First-principles data

Compound  Symmetry  System  Functional  Remark  Result
amorphous In-Ga-Zn-O (In:Ga:Zn = 1:3:6)  -  Zn atom (bonded to 3 O; to 4 O without the defect; 2.34 Å from the defect) at an O vacancy (charge 0; the missing O was bonded to 1 Ga and 3 Zn; nearest metals Zn at 1.5 Å, Ga at 1.5 Å, Zn at 2.0 Å, Zn at 2.3 Å and Zn at 3.4 Å)  LAK on r2SCAN geometries  such values missed their lab check; a learned potential made the glass  ⁶⁷Zn quadrupolar coupling constant C_Q 54.8 MHz
SiC  F-43m  antiphase boundary on (110), after sliding sideways from the ideal structure, repeated every 30 Å  TASK on r2SCAN geometries  not checked against measurements; a shift away from the gap comes only from the repetition; not converged with the faults' spacing  calculated band gap reduction 0.968 eV; valence-band offset relative to the perfect crystal (positive when the edge is higher) 0.992 eV; CBM shift relative to the perfect crystal 0.024 eV
N on O's site in amorphous InGaZnO4 of low density (5.53 g/cm³)  -  at an O site originally bonded to Ga at 1.88 Å, Zn at 1.96 Å, Zn at 2.03 Å, Zn at 2.12 Å  r²SCAN  a learned potential made the glass; not checked against measurements, and a related check on crystals missed; a single hole may be bound too weakly; one site in one model; includes a lasting rearrangement of the glass  effective electron–electron correlation energy U -0.45 eV
clean (100) surface of TiN  -  reaction MoCl5 → MoCl4* + Cl* at a full inhibitor layer of butanethiol (bound by BuSH → C4H9S* + ½ H2; 5.6 per nm²), less one molecule per cell,, cell footprint 1.78 nm², gas pressure set to 10 Pa  transition-state theory on r2SCAN+rVV10  not checked against measurements; from a constrained structure, not a true saddle; other bonds change too; the adsorbed precursor is ionized, so this holds only at about one per cell; the inhibitors move aside, over an unknown barrier; the reference layer relaxed to a lower form; the top may be a constrained point on the way into the layer; with estimated vibrations  log10 of the prefactor of the reaction from the adsorbed state in s⁻¹ at 400 °C 12.2; log10(k/s⁻¹) from the adsorbed state at 400 °C 2.7
β-Si3N4(0001) with 6.0 OH and 6.0 NH per nm²  -  methoxo(methyl)bis(methylcyclopentadienyl)hafnium adsorbed, 1.50 nm² cell, gas at 10 Pa  transition-state theory on r2SCAN+rVV10  not checked against measurements; the slab has a lower form  log10 of the equilibrium fractional coverage by the intact molecule at 250 °C, ignoring reactions -5.9
Ga–O bond rupture upon OH⁻ attack on the Ga-silicate model compound Ga(OH)2(H2O)-OSi(OH)3 in aqueous media  -  explicit solvation by 3 extra waters, 1 molar etchant, hydrolytic mechanism  ωB97M-V/C-PCM//B3LYP-D4  this method missed its lab check; the change with temperature is unreliable; the metal has fewer neighbors than in many solids, so may react far more easily than its film; the metal may hold too few waters; ωB97M-V's barriers on metals are below measured ones; forms with a further bridge, which can be much lower, were left out  log10 of the pseudo-first-order Eyring rate constant per bond in s⁻¹ at 80 °C and 1 mol/L etchant 3.3
amorphous indium gallium oxide with an atomic In:Ga ratio of 1:1  -  O atom (bonded to 1 In and 2 Ga; 2.88 Å from the defect) at interstitial H (charge +1; as a hydroxyl; nearest metals Ga at 2.4 Å, In at 2.6 Å, Ga at 2.9 Å, In at 3.0 Å and In at 3.2 Å)  HSE06 on r2SCAN geometries  such values missed their lab check; a learned potential made the glass  ¹⁷O QCC (C_Q) 5.48 MHz
Si0.5Ge0.5(100), with OH on each dimer's Si and H on its Ge, on alternate sides of the row, after replacing 3.3 OH per nm² by Cl  -  cell area 1.23 nm²  r2SCAN+rVV10  one random arrangement of the alloy  q_Si from Bader analysis before modification, averaged over surface Si that will bond to 1 added Cl 1.08 e; avg. Bader partial charge, surface Si carrying 1 added Cl, after modification 0.85 e; avg. length of intact Si–Ge/Si–Si back bonds, before modification, surface Si binding 1 added Cl 2.403 angstrom; modified-surface average length of uncleaved back bonds to germanium and silicon, for surface silicon bound to 1 of the introduced chlorine atoms 2.400 angstrom
YAu2Si2  I4/mmm  monocrystalline with (110) top facet, current flow in the plane of that facet and normal to [1-11], zero surface specularity  r2SCAN + a Boltzmann size-effect model  not checked against measurements; its bulk resistivity comes from a calculation that missed its lab check  295 K resistivity of a 5 nm-thick film 34.2 micro-ohm cm; 295 K resistivity of a 10 nm-thick film 26.5 micro-ohm cm; 295 K resistivity of a 20 nm-thick film 22.3 micro-ohm cm
adsorbed AlI3 on Cu(111)  -  -  detailed balance with unit sticking on optB88-vdW//rev-vdW-DF2  the same calculation in rev-vdW-DF2 missed its lab check on binding energies  log10 k_des(200 °C) in s⁻¹ -7.4; log10 k_des(300 °C) in s⁻¹ -3.3; log10 k_des(400 °C) in s⁻¹ -0.4
Cu2O  Pn-3m  Cr on Cu's site, in the growth that favours it most, with chemical potentials relative to the elements of -3.96 eV for Cr and 0 eV for Cu  r2SCAN with HSE06 band edges  the defect may not keep this charge in a larger cell; not checked against measurements  formation energy (charge -1, Fermi level at VBM) 6.12 eV
gas-phase dissociative ionization e⁻ + Mg(allyl)2 → Mg(allyl) + allyl⁺ + 2 e⁻  -  -  PBE0-D3(BJ)//ωB97X-D3(BJ)  not checked against measurements  thermodynamic threshold (T = 0 K) 10.26 eV
MgO  -  O self-interstitial, charge +1, spin 1/2, about C2h symmetry, nucleus: Mg with 6 O at 1.94 to 2.17 Å, 1.95 Å from the atom with the most spin, mean of 4 alike  HSE06  the isotropic part lacks core polarization  ²⁵Mg isotropic hyperfine coupling constant 1.34 MHz; anisotropic ²⁵Mg hyperfine coupling constant b (A∥ = a + 2b) -0.28 MHz
reaction Al(N(CH3)2)2(CH3)* → Al(N(CH3)2)2* + CH3* on Al-terminated Al3Ta(110)  -  -  optB88-vdW//rev-vdW-DF2  this method puts whole depositions too far uphill  reaction energy at infinite separation of the adsorbed species 0.67 eV
polar orthorhombic Hf0.5Zr0.5O2 (space group 29) with cation-site Nd at 12.5% and compensating O vacancies on 3.12% of the O sublattice  -  fully relaxed, one Hf14Zr14Nd4O62 SQS, lowest unconstrained polarization switching pathway found for 32 f.u.  HSE06 on r2SCAN+rVV10 geometries  not checked against measurements  energy barrier to polarisation reversal, ΔE_b 66.9 meV per formula unit
MgPd2  Pnma  r2SCAN structure, axes b < a < c  HSE06 + Boltzmann transport with a constant mean free path  not checked against measurements  transverse orbital magnetoresistance Δρ/ρ at Bλ = 100 T nm (averaged over three axes) 2.9 %; transverse orbital magnetoresistance Δρ/ρ at Bλ = 1000 T nm (averaged over three axes) 55 %; longitudinal orbital MR (three-axis average, field × mean free path = 100 T nm) 1.2 %; longitudinal orbital MR (three-axis average, field × mean free path = 1000 T nm) 16 %